Computed values

Y2LuF3Br6 (C2/m, no. 12) | M06-SX (remark: doubtful: it includes the strain energy of another functional's geometry) | excess enthalpy over a mechanical mixture of Immm YFBr2 and Immm LuFBr2: 0.002 meV atom⁻¹